First-principles data

N in an interstitial site at the NiAl(110)–Ru(0001) coincidence boundary, one solute atom per 0.93 nm², matched at 8:15 surface cells, rotated by 30°, Ru strained by -0.2% and -2.2% / DFT-PBEsol (remark: not checked against measurements; an idealized interface, with no sites tried inside the Ru) / most negative segregation energy from an interstitial site in bulk NiAl (negative if segregation is favoured): -1.13 eV
N interstitial located at the Sigma 9 (221)[1-10] symmetric tilt boundary in NiAl of CsCl type, most stable interstitial site, one solute atom per 0.74 nm² / DFT-r2SCAN (remark: not checked against measurements) / interstitial segregation energy with respect to bulk NiAl (negative if segregation is exothermic): -1.35 eV
interstitial O at the coincidence interface of NiAl(110) with bcc Ta(110), one solute atom per 0.70 nm², matched at 2:3 surface cells, rotated by 0°, Ta strained by 0.1% and 0.1% / DFT-PBEsol (remark: not checked against measurements; an idealized interface, with no sites tried inside the Ta) / most negative segregation energy from an interstitial site in bulk NiAl (negative if segregation is favoured): -3.69 eV
interstitial C at the metastable form of the coincidence interface of NiAl(110) with N-terminated wurtzite AlN(000-1), one solute atom per 0.93 nm², matched at 8:11 surface cells, rotated by 12.4°, AlN strained by 3.7% and -2.7% / DFT-r2SCAN (remark: not checked against measurements; an idealized interface, with no sites tried inside the AlN; the clean interface may be only metastable) / most negative segregation energy from an interstitial site in bulk NiAl (negative if segregation is favoured): -2.20 eV
interstitial C at the coincidence interface of NiAl(110) with two sheets of graphene, one solute atom per 1.04 nm², matched at 9:20 surface cells, rotated by 30°, graphene strained by 0.8% and -1.2% / RPBE+D4 (remark: not checked against measurements; an idealized interface, with no sites tried inside the graphene) / most negative segregation energy from an interstitial site in bulk NiAl (negative if segregation is favoured): -1.92 eV
interstitial N segregated to the NiAl(110)/α-quartz SiO$_2$(0001) interface with O termination of the SiO$_2$, one solute atom per 1.74 nm², matched at 15:8 surface cells, rotated by 30°, SiO2 strained by 2.9% and 0.8% / DFT-r2SCAN (remark: not checked against measurements; an idealized interface, with no sites tried inside the SiO2; the partner has distorted) / most negative segregation energy from an interstitial site in bulk NiAl (negative if segregation is favoured): -2.63 eV
interstitial O at the coincidence interface of NiAl(110) with Ta-terminated WC-type TaN(0001), one solute atom per 1.51 nm², matched at 13:20 surface cells, rotated by 16.1°, TaN strained by 1.5% and -0.6% / DFT-r2SCAN (remark: not checked against measurements; an idealized interface, with no sites tried inside the TaN) / most negative segregation energy from an interstitial site in bulk NiAl (negative if segregation is favoured): -2.54 eV